MgTe (space group P42/mnm) / HSE06 / ΔE_f: -1.01 eV atom⁻¹; vs measured: MgTe (phase not stated): formation enthalpy -209.3 kJ/mol (298.15 K)
monoclinic Ba4Zn3CdO4S4 (space group Cm) / r2SCAN (remark: doubtful: it includes the strain energy of another functional's geometry) / ΔE_f: -1.98 eV atom⁻¹
Nb2PtAl3 (space group P63/mmc), (10-10) surface, 13.5 Å film / r²SCAN+SOC (remark: doubtful: it includes the strain energy of another functional's geometry) / surface energy per unit area: 2.08 J/m^2
rhombohedral Hf2ZnAl3 (space group R-3m) / r2SCAN / atomic volume: 16.7 Å^3/atom
orthorhombic Zr2Hf4SeS (space group Amm2) / LDA / average DOS within approximately ±0.4 eV of the Fermi level: 0.642 states/eV per atom
monoclinic ZrV6Mn2 (space group C2/m) / r2SCAN / mean separation ⟨d⟩ between manganese and its 8 closest neighbors: 2.541 Å
monoclinic Pd8Al2Sb (space group C2/m), (100) surface plane, 19.8 Å film / BEEF-vdW / average DOS within approximately ±0.2 eV of the Fermi level: 0.422 states/eV per atom
tetragonal Hf2NiSi2 (space group P4/mbm), neutral Ni vacancy, 30-atom cell, from the pure elements / BEEF-vdW (remark: doubtful: it includes the strain energy of another functional's geometry) / energy of formation: 2.87 eV
cubic MgTi3C (space group Pm-3m), neutral C vacancy, 40-atom cell / r2SCAN / average DOS within approximately ±0.4 eV of the Fermi level: 0.709 states/eV per atom
orthorhombic AuBiOS (space group Cmme), Si at the Bi position, 1 in 8 / r2SCAN / average DOS within approximately ±0.4 eV of the Fermi level: 0.108 states/eV per atom
tetragonal Y2NiCuC (space group P4/mmm), neutral C-on-Ni antisite defect, 30-atom cell / r2SCAN / average DOS within approximately ±0.4 eV of the Fermi level: 0.595 states/eV per atom
tetragonal Mn4FeNi15 (space group P4/mmm) / r2SCAN / average DOS within approximately ±0.4 eV of the Fermi level: 0.560 states/eV per atom / DOS spin polarization near E_F: -32.86 % / VRH shear modulus G: 101.9 GPa / VRH-averaged elastic modulus E: 260.2 GPa / c11: 272.5 GPa / c12: 160.4 GPa
rhombohedral Ti5W3C4 (space group R3m), Hf at the W position (site 3 of 3), 1 in 12 / SOGGA (remark: doubtful: the average over energy may be far from the value at the Fermi level itself, and can even change the other way) / average DOS within approximately ±0.4 eV of the Fermi level: 0.668 states/eV per atom
trigonal Rb3K3Pd3SiC5 (space group P31m), close pair / HSE06 / calculated largest energy gap near the Fermi level: 1.672 eV / calculated gap between the highest occupied and lowest unoccupied levels: 1.672 eV / defect pairing energy (negative when pairing is favourable): -0.992 eV
rhombohedral Sc4IrCo2 (space group R-3m), Zn at the Co position, 1 in 8 / r2SCAN / average DOS within approximately ±0.4 eV of the Fermi level: 0.559 states/eV per atom
monoclinic Hf4PtS10 (space group C2/m), 2D sheet, 1 layer / N12-SX / electron affinity χ: 4.59 eV
trigonal Ba6PtNi (space group P-31c), Pd at the Pt position, 1 in 4 / r²SCAN+rVV10 / average DOS within approximately ±0.4 eV of the Fermi level: 0.837 states/eV per atom
tetragonal Ni2AuGa (space group P4/mmm), Pb at the Ga position, 1 in 8 / PET-OMat-S (machine-learned potential) / ΔE_sub: 1.66 eV
rhombohedral MgHfO3 (space group R-3), neutral Hf vacancy, 40-atom cell / PBEsol / total spin magnetic moment of the cell: 4 μ_B / largest local magnetic moment (spin contribution): 0.593 μ_B
tetragonal NbRh8 (space group I4/mmm), (001) surface plane, 3.8 Å film / HSE12s / calculated E_g: 0.00 eV
tetragonal TiTaNiAu (space group P4mm), (110) surface plane, 9.0 Å film / r²SCAN+rVV10 / average DOS within approximately ±0.2 eV of the Fermi level: 0.770 states/eV per atom
hexagonal Nb (space group P63/mmc), (10-10) surface plane, 14.1 Å film / r2SCAN / average distance from each atom to its closest neighbor: 2.757 Å / slab thickness between the outermost nuclei: 12.78 Å / shortest interatomic distance d_min: 2.436 Å
CrCo3 (space group P4/mmm), Ir substituting for Co (next to 8 Co and 4 Cr), 1 in 24 / MACE-MPA-0 (machine-learned potential) / ΔE_sub: -0.18 eV
TaWS3Se, P at the S position (site 1 of 3) in a sheet, 1 in 18 / r²SCAN+SOC / average DOS within approximately ±0.4 eV of the Fermi level: 0.389 states/eV per atom
MgIrCoAl (space group F-43m), (110) surface, 8.4 Å film / HSE06 (remark: doubtful) / vacuum work function: 4.17 eV
cubic V2MoMn (space group Fm-3m) / PBEsol / average DOS within approximately ±0.4 eV of the Fermi level: 0.626 states/eV per atom
tetragonal YNi2Sb2 (space group P4/nmm), (100) surface plane, 8.7 Å film / MACE-MPA-0 (machine-learned potential) / surface energy per unit area: 0.66 J/m^2
VCdI4, neutral vanadium vacancy in a sheet, 36-atom cell, from the pure elements / MACE-MPA-0 (machine-learned potential) / energy of formation: 0.11 eV
monoclinic Sr2Bi2O2Te3 (space group C2/m), (010) surface plane, 4.2 Å film / WC (remark: doubtful: it includes the strain energy of another functional's geometry) / surface energy per unit area: 0.44 J/m^2
monoclinic Na2TlInS4 (space group P2/m), As at the S position (next to 2 In, 3 Na and 1 Tl), 1 in 16 / LDA / calculated largest energy gap near the Fermi level: 0.352 eV / calculated gap between the highest occupied and lowest unoccupied levels: 0.000 eV
CaMg5P4 (space group P-3m1), neutral P vacancy (next to 3 Ca and 4 Mg), 40-atom cell, from the pure elements / r²SCAN+D4 (remark: doubtful: it includes the strain energy of another functional's geometry) / energy of formation: 4.38 eV
tetragonal CaNiAsN (space group P4/nmm), (100) surface plane, 5.5 Å film / HSE06 (remark: doubtful: it includes the strain energy of another functional's geometry) / surface energy per unit area: 1.09 J/m^2